Calculated properties

With PBEsol, we obtain for Au_Pt (12-fold site) in hexagonal CoPt2 [#189] (1/18 substitution) a substitutional energy of 0.55 eV.
With r2SCAN, we obtain for the (010) surface plane of monoclinic Mn3O6Re [#14] (7.8 Å thick film) (remark: not the ground state; doubtful) a surface formation energy of 0.95 J m⁻².
With HSE06, we obtain for neutral V_Sn (9-fold site) in hexagonal Sn4Ti5 [#193] (Ti-rich environment, 36 atoms per supercell) (remark: doubtful: it includes the strain energy of another functional's geometry) a defect formation enthalpy ΔHf of 3.04 eV.
With r2SCAN+SOC, we obtain for the (11-20) surface plane of hexagonal HfN2Ti [#194] (7.7 Å thick film) an electron work function of 3.49 eV.